DFT-PBEsol gives ScTa2Zn6 (space group P6/mmm) (remark: doubtful: differences from other cells or methods may come from unequal k-meshes, smearings or other settings) a ρph(300 K) in the ab plane of 68.09 micro-ohm cm, a phonon-limited resistivity along the c axis at room temperature of 44.25 micro-ohm cm, an EPC constant λ of 0.630 and an electron MFP at room temperature of 3.063 nm.

DFT-r2SCAN predicts that Mg6AuZn (space group I4/mmm) has a ρph(300 K) in the ab plane of 7.235 micro-ohm cm, a phonon-limited resistivity along the c axis at room temperature of 7.843 micro-ohm cm, an EPC constant λ of 0.390 and an electron MFP at room temperature of 14.19 nm.

DFT-PBEsol predicts that PtRhAl2 (space group I-4m2) (lattice fixed to that of PtNiAl2) has a ρph(300 K) in the ab plane of 14.01 micro-ohm cm, a phonon-limited resistivity along the c axis at room temperature of 17.95 micro-ohm cm, an EPC constant λ of 0.445 and an electron MFP at room temperature of 7.635 nm.

DFT-r2SCAN predicts that V5RhSi2 (space group P-4m2) (lattice fixed to that of V5RhGa2) has a ρph(300 K) in the ab plane of 58.70 micro-ohm cm, a phonon-limited resistivity along the c axis at room temperature of 51.92 micro-ohm cm, an EPC constant λ of 0.680 and an electron MFP at room temperature of 2.238 nm.

DFT-PBEsol gives BaGa4 (space group I4/mmm) a ρph(300 K) in the ab plane of 16.97 micro-ohm cm, a phonon-limited resistivity along the c axis at room temperature of 31.99 micro-ohm cm, an EPC constant λ of 0.414 and an electron MFP at room temperature of 9.712 nm.

DFT-r2SCAN gives CuGaSn (space group P4/nmm) a ρph(300 K) in the ab plane of 9.448 micro-ohm cm, a phonon-limited resistivity along the c axis at room temperature of 12.69 micro-ohm cm, an EPC constant λ of 0.544 and an electron MFP at room temperature of 10.15 nm.

DFT-PBEsol gives YScZnAg (space group P4mm) (remark: doubtful) a ρph(300 K) in the ab plane of 48.23 micro-ohm cm, an EPC constant λ of 0.457 and an electron MFP at room temperature of 3.043 nm.

DFT-PBEsol predicts that In2GaTe3 (space group P-3m1) ((0001)-plane biaxial strain: +2%) has a ρph(300 K) in the ab plane of 25.58 micro-ohm cm, a phonon-limited resistivity along the c axis at room temperature of 27.38 micro-ohm cm, an EPC constant λ of 0.659 and an electron MFP at room temperature of 5.715 nm.

DFT-r2SCAN gives ZrNiSi4 (space group R-3m) a ρph(300 K) in the ab plane of 38.79 micro-ohm cm, a phonon-limited resistivity along the c axis at room temperature of 16.14 micro-ohm cm, an EPC constant λ of 0.246 and an electron MFP at room temperature of 10.45 nm.

DFT-r2SCAN gives BaRhIrSn2 (space group I-4m2) a ρph(300 K) in the ab plane of 37.63 micro-ohm cm, a phonon-limited resistivity along the c axis at room temperature of 15.74 micro-ohm cm, an EPC constant λ of 0.251 and an electron MFP at room temperature of 11.50 nm.

DFT-PBEsol gives ordered In0.5Ga0.5Te (space group P4/mmm) (external pressure of 3 GPa) a ρph(300 K) in the ab plane of 18.69 micro-ohm cm, a phonon-limited resistivity along the c axis at room temperature of 16.68 micro-ohm cm, an EPC constant λ of 0.647 and an electron MFP at room temperature of 8.205 nm.

DFT-PBEsol gives LuCo3B2 (space group P6/mmm) a ρph(300 K) in the ab plane of 60.78 micro-ohm cm, a phonon-limited resistivity along the c axis at room temperature of 5.462 micro-ohm cm, an EPC constant λ of 0.274 and an electron MFP at room temperature of 8.215 nm.

DFT-PBEsol predicts that Y3Ir2Pd (space group P4/mmm) (remark: doubtful) has a ρph(300 K) in the ab plane of 12.86 micro-ohm cm and an EPC constant λ of 0.206.

DFT-r2SCAN gives Ta3RhPt2 (space group P4/mmm) a ρph(300 K) in the ab plane of 15.44 micro-ohm cm, a phonon-limited resistivity along the c axis at room temperature of 21.46 micro-ohm cm, an EPC constant λ of 0.564 and an electron MFP at room temperature of 6.269 nm.

DFT-PBEsol gives MoRu2 (space group P63/mmc) a ρph(300 K) in the ab plane of 14.31 micro-ohm cm, a phonon-limited resistivity along the c axis at room temperature of 17.70 micro-ohm cm, an EPC constant λ of 0.675 and an electron MFP at room temperature of 4.866 nm.

DFT-r2SCAN predicts that L10 PtPd has a ρph(300 K) in the ab plane of 9.429 micro-ohm cm, a phonon-limited resistivity along the c axis at room temperature of 9.842 micro-ohm cm, an EPC constant λ of 0.485 and an electron MFP at room temperature of 6.529 nm.

DFT-r2SCAN predicts that Ir2RhCu (space group P4mm) has a ρph(300 K) in the ab plane of 6.859 micro-ohm cm, a phonon-limited resistivity along the c axis at room temperature of 7.300 micro-ohm cm, an EPC constant λ of 0.233 and an electron MFP at room temperature of 11.09 nm.

DFT-PBEsol predicts that ScCu2Si2 (space group I4/mmm) has a ρph(300 K) in the ab plane of 9.253 micro-ohm cm, a phonon-limited resistivity along the c axis at room temperature of 10.07 micro-ohm cm, an EPC constant λ of 0.161 and an electron MFP at room temperature of 19.34 nm.

DFT-r2SCAN predicts that HfCu2Si2 (space group I4/mmm) has a ρph(300 K) in the ab plane of 24.12 micro-ohm cm, a phonon-limited resistivity along the c axis at room temperature of 33.20 micro-ohm cm, an EPC constant λ of 0.291 and an electron MFP at room temperature of 13.03 nm.

DFT-PBEsol gives TiVB4 (space group P6/mmm) a ρph(300 K) in the ab plane of 7.137 micro-ohm cm, a phonon-limited resistivity along the c axis at room temperature of 8.170 micro-ohm cm, an EPC constant λ of 0.277 and an electron MFP at room temperature of 13.10 nm.

DFT-r2SCAN predicts that Ta2NbW3C3 (space group P3m1) has a ρph(300 K) in the ab plane of 13.72 micro-ohm cm, a phonon-limited resistivity along the c axis at room temperature of 12.94 micro-ohm cm, an EPC constant λ of 0.372 and an electron MFP at room temperature of 8.935 nm.

DFT-r2SCAN gives Ni2In3 (space group P-3m1) a ρph(300 K) in the ab plane of 6.373 micro-ohm cm, a phonon-limited resistivity along the c axis at room temperature of 9.444 micro-ohm cm, an EPC constant λ of 0.158 and an electron MFP at room temperature of 21.94 nm.

DFT-r2SCAN gives Ca4GaSn (space group P4/mmm) (remark: doubtful) a ρph(300 K) in the ab plane of 64.97 micro-ohm cm, a phonon-limited resistivity along the c axis at room temperature of 462.2 micro-ohm cm, an EPC constant λ of 0.288 and an electron MFP at room temperature of 3.634 nm.

DFT-r2SCAN predicts that CaPt2Zn3 (space group P6/mmm) has a ρph(300 K) in the ab plane of 17.57 micro-ohm cm, a phonon-limited resistivity along the c axis at room temperature of 5.178 micro-ohm cm, an EPC constant λ of 0.350 and an electron MFP at room temperature of 12.09 nm.